Computed values

At the DFT-PBEsol level, Sc₂BN₃ in P-3m1 shows a formation energy per atom of -0.9 eV atom⁻¹.
At the DFT (r2SCAN) level, Cs3RbLi2In2I12 in R3m shows a formation energy per atom of -1.4 eV atom⁻¹.
At the DFT (r2SCAN) level, ReSSe in P63mc (remark: doubtful: it includes the strain energy of another functional's geometry) shows a formation energy per atom of -0.2 eV atom⁻¹.
At the PET-OMat-S (machine-learned potential) level, Rb₂ScAgCl₆ in P4/mmm shows a formation energy per atom of -1.9 eV atom⁻¹.